| Formula | Symmetry | Case | Functional | Remark | Result |
|---|---|---|---|---|---|
| gas-phase reaction PdCl2(tmeda) → PdCl(tmeda) + Cl | - | tmeda: tetramethylethylenediamine | a collision-limit estimate on r2SCAN-D4//PBE0-D3(BJ) | not checked against measurements | log10 of an upper bound on the high-pressure rate constant in s⁻¹ at 200 °C -20.1; log10 of an upper bound on the high-pressure rate constant in s⁻¹ at 300 °C -13.5; log10 of an upper bound on the high-pressure rate constant in s⁻¹ at 400 °C -8.8 |
| free-standing (001) slab of polar orthorhombic (Pca21) ZrO₂ with 6 cation layers | - | polarization along c, per 27 Å² cell: 3 H₂O on each side, 1 H⁺ removed from the positive side and added to the negative side | r2SCAN+rVV10 | not checked against measurements | average bond length of 2-fold coordinated O at the positive polar surface 2.02 angstrom; average Bader charge of O_2c on the P+ surface -1.29 e; mean bond distance to the cations for 2-coordinate OH on the positively polarised face 2.19 angstrom; average Bader charge of OH coordinated to 2 cations on the positively polarized surface -0.69 e; mean Bader charge of H2O bound to no cations (at the polarization's positive face) 0.00 e |
| methyl-functionalized amorphous SiO₂ (model of SiOCH) with 2.8 Si-CH₃/nm² and 1.4 OH/nm² | - | H2O adsorbed on a full inhibitor layer of (dimethylamino)trimethylsilane (bound by SiMe3(NMe2) + H* → SiC3H9* + C2H7N; 0.7 per nm²), 1.45 nm² supercell | ωB97M-V//r2SCAN+rVV10 | r2SCAN+rVV10 missed its lab check on layers' densities and losses; one patch of a glass that a learned potential made; the slab may have a lower form | molecular adsorption energy, E(surface + molecule) − E(surface) − E(molecule) -0.32 eV |
| clean Si(100)-p(2×2) asymmetric-dimer surface after addition of 10.2 Cl/nm² | - | one impact of a neutral 25 eV Ar atom, 0° off-normal, 0 K slab, initial line of flight 1.95 Å from Cl (z = 1.1 Å) and 1.75 Å from Si (z = 4.3 Å), depth z positive into the slab from the outermost host atom | r2SCAN molecular dynamics | one trajectory, not a mean | projectile depth in the 1.2 fs snapshot -2.05 angstrom; projectile depth in the 7.1 fs snapshot -1.40 angstrom; projectile depth in the 13 fs snapshot -0.75 angstrom; projectile depth in the 19.1 fs snapshot -0.11 angstrom; projectile depth in the 25.5 fs snapshot 0.54 angstrom; projectile depth in the 32.4 fs snapshot 1.17 angstrom |
| gaseous HNiPr2 | - | name: diisopropylamine | CCSD(T)//ωB97X-D3(BJ) | - | ionisation energy (vertical) 8.51 eV; adiabatic IP 7.82 eV |
| second intermediate in the aqueous cleavage of the Si-Si bond of SiH(SiH3)2-SiH3 (a cluster model of silicon) by OH⁻ with N(CH3)4⁺ | - | 3 further explicit waters, etchant at 1 mol/L, its parts already together, associative path; at this point: with the bond broken and a new group on the center | B3LYP-D4/C-PCM | - | Si–Si distance to the leaving group 4.103 angstrom; length of the new Si-O bond 1.670 angstrom; ∠(new ligand–central atom–leaving group) 46 deg |
| C₂H₅* → C₂H₄* + H* on Ru(101̄1) | - | - | rev-vdW-DF2 | this method missed its lab check | E_a from the adsorbed reactant 0.23 eV |
| GaCl₃ on hydroxylated wurtzite ZnO(0001) (5.6 bridging OH/nm²) | - | coverage 0.92 × 10¹⁴ cm⁻², molecular state | rev-vdW-DF2//r2SCAN+rVV10 | not checked against measurements; partly dissociated, with a bond stretched by over 18%; the slab has an unscreened polarization field; counts from the monomer, though the vapour can be largely dimers; at best metastable, as a reacted form is lower in r2SCAN+rVV10; a bond of the surface opens | E_slab+ads − E_slab − E_ads,free -2.72 eV |
| amorphous InGaZnO_x (In/Ga/Zn molar ratio 4/1/1) | - | O atom (bonded to 4 In at 2.10 to 2.26 Å), pristine, quenched model 2 | r2SCAN | such values missed their lab check; a learned potential made the glass | ¹⁷O NMR quadrupolar coupling parameter C_Q 3.01 MHz; asymmetry η_Q of the quadrupole coupling tensor 0.27 |
| Ca3TlN | Pm-3m | r2SCAN structure | r2SCAN+SOC + Boltzmann transport with a constant mean free path | the same calculation in r2SCAN missed its lab check; the mean Hall coefficient's sign depends on the scattering that is assumed | 1/(e·abs(mean R_H)) at 295 K 24.9 ×10²² cm⁻³; 295 K Hall mobility per nm of MFP 0.114 cm² V⁻¹ s⁻¹ |
| [Hg(C₂O₄)(H₂O)₃]⁰(aq) | - | square pyramidal, singlet, ligand bound by 2 carboxyl O; ligand, in any protonation state: oxalate | ωB97M-V/SMD//B3LYP-D4 with 12 explicit outer waters | - | net IAO charge on the outer-sphere waters 0.08 e |
| two-atom system of uncharged Kr and Xe in free space | - | lowest electronic state found, positive when Xe carries the partial positive charge | scalar-relativistic r2SCAN | - | dipole moment function μ(R) at R = 0.7 Å -1.26 D; dipole moment function μ(R) at R = 0.8 Å -0.73 D; dipole moment function μ(R) at R = 0.9 Å -0.48 D; dipole moment function μ(R) at R = 1 Å -0.55 D; dipole moment function μ(R) at R = 1.1 Å -0.68 D; dipole moment function μ(R) at R = 1.2 Å 0.49 D |